Calculated properties

| Compound | System | Theory | Remark | Result |
|---|---|---|---|---|
| a-InGaZnO4 (cooling rate 270 K/ps) | Ga atom (bonded to 4 O; 3.24 Å from the defect) at interstitial H (charge -1; as H on metal; nearest metals In at 1.7 Å, Zn at 3.0 Å, Ga at 3.2 Å, Zn at 3.4 Å and Zn at 3.5 Å) | LAK on r²SCAN geometries | such values missed their lab check; a learned potential made the glass; usually not the lowest form at this charge | ⁷¹Ga quadrupole coupling C_Q (eQV_zz/h) 14.7 MHz |
| Ga2O3 (amorphous) | Ga atom (bonded to 5 O; 3.73 Å from the defect) at interstitial H (charge +1; as a hydroxyl; nearest metals Ga at 2.3 Å, Ga at 2.6 Å, Ga at 2.7 Å, Ga at 2.8 Å and Ga at 2.9 Å) | r²SCAN | such values missed their lab check; a learned potential made the glass; includes a lasting rearrangement of the glass | ⁷¹Ga quadrupole coupling C_Q (eQV_zz/h) 18.0 MHz; EFG asymmetry parameter η 0.31 |